Formula  Space group  Theory  Reflectance (450 nm) [%]  Reflectance (550 nm) [%]  Reflectance (633 nm) [%]  Reflectance (650 nm) [%]
tetragonal AgCd₂GaO₄  I-42m  r2SCAN  13  14  14  15
tetragonal Pd₁₄ScZr  P4/mmm  r2SCAN  58  59  54  53
monoclinic Au₆Hf₂Ru  C2/m  r2SCAN  54  52  52  53
tetragonal IrNiSb  P4/nmm  r2SCAN  47  50  54  54
orthorhombic AgAu₂In₃SrY₂  Amm2  r2SCAN  53  52  62  63
orthorhombic Ir₂Mg₂Sc  Cmmm  r2SCAN  46  58  64  64
SrCu2In3  P6/mmm  r2SCAN  60  65  65  66
orthorhombic Ge₈NiSc₄  Pmm2  r2SCAN  53  53  55  56
Y3MgC  Pm-3m  r2SCAN  49  46  42  41
rhombohedral Au₄BaMgSn₂  R-3m  r2SCAN  60  59  65  66
orthorhombic Ag₃La₂  Fdd2  r2SCAN  55  61  66  67
Pd7Zn  I4/mmm  r2SCAN  63  66  69  70